DFT results

monoclinic Ce5Cr2S12 (C2/m, No. 12)
functional: HSE06 hybrid DFT
computed E_g: 0.38 eV

monoclinic La4SnSbSe2 (P2/m, No. 10)
functional: r²SCAN+rVV10
number of electrons in occupied 4p states per Se atom: 4.5
Se 4p-band center vs. E_F (occupied states): -4.09 eV

cubic MnRh3H4 (Pm-3m, No. 221)
functional: HSE06 hybrid DFT
computed E_g: 0.00 eV

tetragonal ordered RbMg0.5Cd0.5Bi (P-4m2, No. 115)
functional: r²SCAN+rVV10 shifted to the HSE06 gap
long-wavelength refractive index: 3.29
high-frequency dielectric constant: 10.9
n(589 nm): 3.95
optical birefringence (λ → ∞): 0.396
Δn(589 nm): 0.418
photon energy hν at the 1 per micron onset of direct absorption: 0.51 eV